Simulation summary

Crystal; Symmetry; System; Theory; Remark; Result
neutral Rb atom interacting with a neutral Pt atom in vacuum; -; most stable electronic state found, E = 0 for the dissociated atoms; scalar-relativistic MP2; "not checked against measurements; lacks spin-orbit coupling, which matters here"; "interaction energy (1.1 Å apart) 146.0 eV; interaction energy (1.2 Å apart) 91.47 eV; interaction energy (1.3 Å apart) 57.28 eV; interaction energy (1.4 Å apart) 35.46 eV; interaction energy (1.5 Å apart) 21.41 eV; interaction energy (1.6 Å apart) 12.39 eV"
clean Cu(111) surface after uptake of 18.2 Br atoms/nm²; -; reaction 1/2 Br2(g) → Br(surface), 0.66 nm² supercell; RPBE//r2SCAN+rVV10; "r2SCAN+rVV10 missed its lab check; a rebuilt layer, which a real surface needn't reach"; "mean reaction energy (from zero up to this coverage) -0.51 eV; mean reaction energy (from 13.7 per nm² up to this coverage) 0.39 eV"
F on S's site in free-standing monolayer 2H-WS2; -; -; r2SCAN+rVV10; such values missed their lab check; "transition level above valence band (+1/0) 0.99 eV; transition level below conduction band (+1/0) 0.98 eV; transition level relative to the vacuum level (+1/0) -4.96 eV; transition level above valence band (0/-1) 2.03 eV; transition level below conduction band (0/-1) -0.06 eV; transition level relative to the vacuum level (0/-1) -3.92 eV"
β-MgPd3; Pm-3m; r2SCAN structure; DFT (PBEsol); -; mean Fermi velocity 5.49 ×10⁵ m/s
Rh on Ru's site in amorphous Ru37Ta37N26; -; mean over sites; r2SCAN meta-GGA; "not checked against measurements; a learned potential made the glass; only 2 sites gave a value"; substitution energy (against bulk Rh and bulk Ru) -0.31 eV
organosilicate glass (SiCOH) with CH2 as a quarter of its bridges (modelled as Si32C16O48H32); -; one Kr atom, at one cell's lowest site, centred 2.74 Å from the nearest atom of the undisturbed glass, closest contact Kr to H 2.86 Å, at rest; r2SCAN+rVV10; the glass is a bond-switching model; "Bader charge of Kr 0.01 e; largest displacement of an atom of the glass 0.17 Å; strain energy of the glass 0.01 eV"
gas-phase ion-pair formation e⁻ + Ge(CH2Ph)Cl3 → GeCl3⁻ + CH2Ph⁺ + e⁻; -; -; r2SCAN-D4//ωB97X-D3(BJ); not checked against measurements; thermochemical threshold energy at 0 K 6.16 eV
a-In–Ga–Zn–O with cation ratio In:Ga:Zn = 1:2:1; -; defectless; r2SCAN ΔSCF; "such values missed their lab check; a learned potential made the glass"; "change in the mean binding-energy difference O 1s less Ga 2p (relative to crystalline β-Ga2O3, mean over 4 quenched samples) -0.24 eV; change in the mean binding-energy difference O 1s less Ga 2p (relative to crystalline β-Ga2O3, lowest of 4 quenched samples) -0.27 eV; change in the mean binding-energy difference O 1s less Ga 2p (relative to crystalline β-Ga2O3, highest of 4 quenched samples) -0.20 eV; scatter (1σ) of the change in the mean binding-energy difference O 1s less Ga 2p (over 4 quenched samples) 0.03 eV; change in the mean binding-energy difference O 1s less In 3d (relative to crystalline In2O3, mean over 4 quenched samples) 0.15 eV; change in the mean binding-energy difference O 1s less In 3d (relative to crystalline In2O3, lowest of 4 quenched samples) 0.08 eV"
Al_i in amorphous HfO₂; -; charge state q = +1, arithmetic mean over cells; PBEsol on r2SCAN geometries; "not checked against measurements; a learned potential made the glass; charge or spin leaves the guest in some cells; may be too low, as a lower state was found; a lower path may be missing"; barrier to migrate 10 Å from its lowest site 3.42 eV
the aqueous conversion of [In(C10H8N2)(H2O)4]³⁺ (octahedral, singlet, ligand bound by 2 ring N) to [In(C10H8N2)(H2O)5]³⁺ (capped trigonal prismatic, singlet, ligand bound by 2 ring N); -; "balanced by liquid water; ligand, in any protonation state: 2,2′-bipyridine"; LC-ωPBE-D3(BJ)/SMD//B3LYP-D4 with no outer waters; not checked against measurements; standard Gibbs energy change at 25 °C 22.4 kJ/mol
hydroxyl-terminated β-Ga₂O₃(010), 5.8 terminal OH and 5.8 bridging OH per nm²; -; reaction O-H* + SnBr4 → O-SnBr3* + HBr (first ligand exchange), 1.37 nm² supercell; transition-state theory on r2SCAN+rVV10; "this method missed its lab check on barriers; a higher saddle may lie on the way; a lower path may exist; the products lie above the transition state"; "log10 of the rate of crossing the barrier in s⁻¹ (from the gas at 1 Torr, per free site, 400 °C) 1.3; log10 of the rate constant of crossing the barrier in s⁻¹ (from the adsorbed state, 100 °C) -6.0; log10 of the rate constant of crossing the barrier in s⁻¹ (from the adsorbed state, 200 °C) -2.0; log10 of the rate constant of crossing the barrier in s⁻¹ (from the adsorbed state, 300 °C) 0.6; log10 of the rate constant of crossing the barrier in s⁻¹ (from the adsorbed state, 400 °C) 2.5"
an adlayer of CH3CH(CH2)CH3 on Al-terminated θ-CuAl2(001); -; 1.46 nm² cell; rev-vdW-DF2; -; "work function (0.7 per nm²) 4.05 eV; mean Bader charge per adsorbate (0.7 per nm²) -0.74 e; work function (1.4 per nm²) 4.07 eV; mean Bader charge per adsorbate (1.4 per nm²) -0.73 e; work function (2.7 per nm²) 4.04 eV; mean Bader charge per adsorbate (2.7 per nm²) -0.72 e"
Si2N2O; Cmc21; N on O's site, in its lowest form at each charge; HSE06 hybrid DFT; not checked against measurements; "transition level above valence band (0/-1) 2.10 eV; pressure coefficient of the transition level's height above the valence band (0/-1) 7 meV/GPa; pressure coefficient of the transition level's depth below the conduction band (0/-1) 51 meV/GPa"
gaseous HCS; -; name: thioformyl radical; ωB97M-V//ωB97X-D3(BJ); -; "S 3p share of the extra electron's orbital in the relaxed anion 49 %; C 2p share of the extra electron's orbital in the relaxed anion 33 %; C 2s share of the extra electron's orbital in the relaxed anion 9 %; share of the extra electron's orbital in the relaxed anion that lies outside the free atoms' occupied shells 5 %; root-mean-square radius of the extra electron's orbital in the relaxed anion 1.8 Å"
bare C54 TiSi₂(001) surface; -; "tetrakis(dimethylamido)hafnium adsorbed on a full inhibitor layer of acetic acid (bound by AcOH → C2H3O2* + H*; 3.2 per nm²), less one molecule per cell,, surface cell area 1.57 nm²"; transition-state theory on rev-vdW-DF2//r2SCAN+rVV10; "not checked against measurements; the slab has a lower form; with estimated vibrations"; "Arrhenius activation energy of molecular desorption (250 °C) 1.43 eV; log10 of the rate constant of molecular desorption in s⁻¹ (150 °C) 7.1; log10 of the rate constant of molecular desorption in s⁻¹ (250 °C) 10.3; log10 of the rate constant of molecular desorption in s⁻¹ (350 °C) 12.5"
aqueous [B(HPO4)(OH)2]⁻; -; "trigonal planar, singlet, ligand bound by 1 phosphoryl O, protonated at phosphoryl O; ligand, in any protonation state: phosphate"; B3LYP-D4/C-PCM with 12 explicit outer waters; -; "mean bond length from B to the ligand's phosphoryl O 1.392 Å; mean bond length from B to hydroxide 1.361 Å; number of hydrogen bonds donated to the outer waters 2; number of hydrogen bonds accepted from the outer waters 7"
the gas-phase dissociative ionization e⁻ + nBu → CH3CH2CH2CH + H⁺ + 2 e⁻; -; parent molecule: butyl radical; B2GP-PLYP-D3(BJ)//ωB97X-D3(BJ); "not checked against measurements; a ground state's spin is unsure"; thermochemical threshold energy at 0 K 18.10 eV
Ti-doped polar orthorhombic HfO₂ (Pca2₁) with Ti on 12.5% of cation sites; -; (001) epitaxial film, -2% biaxial strain, alloy modeled by one Hf₂₈Ti₄O₆₄ SQS; r2SCAN+rVV10; -; "mean Bader charge of Ti 2.36 e; mean Bader charge of Hf 2.72 e; mean Bader charge of O -1.34 e"
reaction MoO2(acac)2* → MoO2(CH3C(O)CHC(CH2)O)(acac)* + H* on Mo(321); -; acac: acetylacetonate; rev-vdW-DF2; this method puts whole depositions too far uphill; reaction energy (each species adsorbed separately) -1.92 eV
gaseous HfCl4(NCMe); -; name: (acetonitrile)tetrachlorohafnium; ωB97M-V//ωB97X-D3(BJ); not checked against measurements; "vertical ionization energy 10.77 eV; adiabatic ionization energy 9.65 eV; vertical electron affinity 0.30 eV; adiabatic electron affinity 1.21 eV; anion vertical detachment energy 2.89 eV"
gas-phase reaction YCp3 → YCp2 + Cp; -; -; CCSD(T)//PBE0-D3(BJ); "not checked against measurements; the program warned about an electronic state"; bond dissociation enthalpy at 298 K 407.4 kJ/mol
α-cristobalite SiO2(101) with 4.9 single silanols per nm²; -; band of the O-H stretch of OH bonded to Hf and Si (one mode per cell) at the reacting site after the step O-HfCl3* + H2O → O-HfCl2(OH)* + HCl (earlier: HfCl4 binds at O-H and loses Cl as HCl), 1.6 nm² cell; DFT (PBEsol); the product may have lower forms; mean length of the stretching bonds 0.981 Å
bimolecular oxidative-addition reaction between RhCl₃(g) and SiH₄(g) producing RhH(SiH₃)Cl₃(g); -; -; ωB97M-V//ωB97X-D3(BJ); -; "Eckart tunneling factor at the highest transition state (100 °C) 1; Eckart tunneling factor at the highest transition state (200 °C) 1; Eckart tunneling factor at the highest transition state (300 °C) 1; Eckart tunneling factor at the highest transition state (400 °C) 1"
P42/nmc tetragonal modification of ZrO₂; -; on a (101) polar-phase template at +2% epitaxial strain, each phase in its own minimum-energy orientation; r2SCAN+rVV10; this method missed its lab check; "mean static permittivity (at fixed strain) 47.5; static permittivity normal to the film (at fixed strain, with its fourfold axis at about 45° to the film's normal) 38.4; lowest principal static permittivity (at fixed strain) 17.5; middle principal static permittivity (at fixed strain) 60.2; highest principal static permittivity (at fixed strain) 64.8"
a-In–Ga–Zn–O with cation ratio In:Ga:Zn = 4:2:3; -; "In atom (with a share of the trapped electrons; neighbours O at 2.13, 2.15, 2.16 and 2.37 Å; nearest metal Zn at 2.78 Å; 2.76 Å from the defect) at an O vacancy holding one H (charge -1; as H on metal; the missing O was bonded to 2 In and 2 Zn; nearest metals In at 2.1 Å, Zn at 2.2 Å, Zn at 2.3 Å, In at 2.4 Å and In at 2.8 Å)"; HSE06 ΔSCF on r2SCAN geometries; "not checked against measurements; a learned potential made the glass; it may ionize in a larger cell; metals trap two of the electrons, and in HSE06 such forms are almost never as stable as charge +1; without the cell's charged background, about 0.2 eV higher per unit of positive charge"; core-level In 3d binding-energy shift (relative to its element's mean in the defect-free film) -1.13 eV
gas-phase reaction ZnCl(OiPr) → Zn(OiPr) + Cl; -; -; PBE0-D3(BJ); -; "Zn-Cl distance to the leaving ligand in the reactant 2.068 Å; total Wiberg-Mayer bond order to the leaving ligand 0.51; relaxed force constant of the bond that breaks 266 N/m; Bader charge on the leaving ligand in the reactant -0.57 e; electronic dissociation energy to unrelaxed fragments 442 kJ/mol"
solid Ga2(C8H15N2)2(Et)4 (C8H15N2 has SMILES CCC(C)N=C1CCC[N-]1); -; molecular crystal, space group P21/c, Z = 2 in the primitive cell, hypothetical structure based on the Al analogue; rev-vdW-DF2; -; "mean Ga-N bond length 2.019 Å; mean Ga-C bond length 2.004 Å; shortest intermolecular H-H contact 2.16 Å; shortest intermolecular C-H contact 2.81 Å; shortest intermolecular C-C contact 3.64 Å"
AlN (0001) face bearing NH₃ on one in four first-layer Al atoms and NH₂ on all the others, once Cl has displaced 1.0 NH₂/nm²; -; reaction NH2(surface) + HCl(g) → Cl(surface) + NH3(g), 1.00 nm² supercell; rev-vdW-DF2//r2SCAN+rVV10; "not checked against measurements; the polar slab has an unscreened field"; mean reaction energy (from zero up to this coverage) -1.09 eV
ZrO₂ in the monoclinic P21/c phase, Gd substituting on 12.5% of cation sites and F on 6.25% of anion sites; -; σ = 0, single SQS configuration, Zr₂₈Gd₄O₆₀F₄; DFT (PBEsol); "not checked against measurements; 4f levels left out"; theoretical band gap (counting any defect levels) 3.75 eV
monoclinic HfO2(010) between W(110) electrodes; -; model's 2 W atoms bonded to ten W, one Hf and one O in the electrode in a stack; PBEsol on r2SCAN geometries; "atoms' shifts narrowly missed their lab check; one small model of the interface"; "mean initial-state W 4f binding-energy shift (relative to the mean line inside the electrode) 0.06 eV; lowest initial-state W 4f binding-energy shift (relative to the mean line inside the electrode) -0.06 eV; highest initial-state W 4f binding-energy shift (relative to the mean line inside the electrode) 0.17 eV"
the reaction BH2OC(CF3)(CHC(CF3)(O))* → hfac* + BH2* on Rh(111); -; hfac: hexafluoroacetylacetonate; harmonic transition-state theory on optB88-vdW//rev-vdW-DF2; "the same calculation in rev-vdW-DF2 missed its lab check on barriers; the barrier may be far too high, as the path may not begin at the reactant's lowest pose"; "log10 of the backward rate constant in s⁻¹ (300 °C, per site at unit coverages) 7.9; log10 of the reaction probability per collision from the gas (300 °C) 0.0"
zinc-blende BP; -; Y atom occupying a B lattice site (YB); HSE06 hybrid DFT; a charge may not be stable; highest stable charge 2 e